First-principles data

crystal & space group & system & method & result \\
\hline
WMoS₃Te & #6 & 2D sheet, 2 layers thick & HSE06+D3 & conduction band minimum below the vacuum level 4.43 eV \\
rhombohedral Ba2SrB2O6 & R-3m & zinc substitutional on boron, 1 in 8 & PBEsol & total spin magnetic moment of the cell 0.999 μB; largest on-site spin moment 0.164 μB \\
tetragonal BaWO₄ & - & Rb_Ba, 1 in every 4 substituted & r2SCAN & ΔE_sub 5.95 eV \\
CaIrPtSi₂ & #129 & (100) surface, 4.1-Å-thick slab & MVS & work function Φ 4.04 eV \\